Computed values

At the r2SCAN-D4//ωB97X-D3(BJ) level, the pre-reactive complex for the protonolysis reaction Ta(NH$_2$)Cl$_4$ + NH$_3$ → Ta(NH$_2$)$_2$Cl$_3$ + HCl in the gas phase (multiplicity = 1) (remark: not checked against measurements) shows an enthalpy minus the summed enthalpies of the isolated reactants, all at 298 K of -91.7 kJ/mol. At the LAK on r2SCAN geometries level, a Zn atom (bonded to 4 O at 1.92 to 2.05 Å) (the lower in coupling of 2 such) in amorphous In-Ga-Zn oxide (In:Ga:Zn = 1:3:6) (defect-free, quenched sample 7) (remark: such values missed their lab check; a learned potential made the glass; the sign means little, as η is near 1) shows a QCC C_Q for Zn-67 of 21.4 MHz. According to LAK on r2SCAN geometries, an In atom (bonded to 6 O; 3.97 Å from the defect) at interstitial H (charge +1; as a hydroxyl; nearest metals In at 2.7 Å, In at 2.7 Å, In at 2.7 Å, In at 3.2 Å and In at 3.2 Å) in amorphous 10:1:1 indium-gallium-zinc oxide (remark: such values missed their lab check, which had only other elements; a learned potential made the glass; the structure isn't a minimum in HSE06) has a ¹¹⁵In NQCC (C_Q) of 215 MHz. At the optB88-vdW//rev-vdW-DF2 level, SiH3CH3 adsorbed on Si-terminated CoSi2(111) precovered with 2.7 Me-amd per nm² (1.49 nm² cell, Me-amd: N,N'-dimethylacetamidinate) (remark: the same calculation in rev-vdW-DF2 missed its lab check on clean surfaces; the layer rearranges into a lower form than its reference; the layer has a lower arrangement that the search missed) shows a surface binding energy of the adsorbate, E$_b$ (negative if bound) of -0.59 eV. According to HSE06, a defect pair of Ca replacing Al and Hf replacing Al in wurtzite AlN in P6$_3$mc (charge +1, spin 1/2, about C1 symmetry, nucleus: Hf with 4 N at 1.98 to 2.05 Å, part of the defect, 4.74 Å from the atom with the most spin) (remark: the isotropic part lacks core polarization) has an isotropic hyperfine coupling constant of ¹⁷⁷Hf of -0.05 MHz and a ¹⁷⁷Hf anisotropic hyperfine parameter b (A∥ = a + 2b) of 0.03 MHz. According to RPBE//r2SCAN+rVV10, the reaction O-H* + O-Ti(OMe)3* → (O)2Ti(OMe)2* + MeOH (later ligand exchange; following O-H* + Ti(OMe)4 → O-Ti(OMe)3* + MeOH; the grafted Ti is bonded to one O and one OH of the surface) on hydroxylated anatase TiO$_2$(001) with 4.7 terminal OH/nm² (A = 1.28 nm² per surface cell) (remark: not checked against measurements; may be largely strain; other bonds change too) has an energy change of reaction, final state = separated products of 0.67 eV and a desorption energy of the gaseous product of -0.30 eV. At the PBEsol + transition-state theory with r2SCAN vibrations level, ReAl$_6$ in Cmcm (stoichiometric composition) (remark: the same calculation in r2SCAN missed its lab check on diffusion in compounds; a lower path may exist) shows an E$_a$(Al, ∥ c, 300 °C) for net transport, non-tracer of 1.67 eV, a log10 of the mass-transport (non-tracer) diffusion coefficient of Al along the c axis in cm²/s at 100 °C of -24.4, a log10 of the mass-transport (non-tracer) diffusion coefficient of Al along the c axis in cm²/s at 300 °C of -16.5 and a log10 of the mass-transport (non-tracer) diffusion coefficient of Al along the c axis in cm²/s at 400 °C of -14.3. According to r2SCAN with semicore states, the 48 In atoms in amorphous InGaO_x (In/Ga = 2/1) (pristine structure from quench run 8) (remark: such values missed their lab check, which had only other elements; a learned potential made the glass) has an average magnitude of the ¹¹⁵In quadrupole coupling constant C_Q over all In atoms of 234 MHz, a site-averaged magnitude of the ¹¹⁵In NMR quadrupolar coupling C_Q (14 sites with 5 O in the first coordination shell) of 241 MHz, a site-averaged magnitude of the ¹¹⁵In NMR quadrupolar coupling C_Q (30 sites with 6 O in the first coordination shell) of 233 MHz and a site-averaged magnitude of the ¹¹⁵In NMR quadrupolar coupling C_Q (4 sites with 7 O in the first coordination shell) of 221 MHz.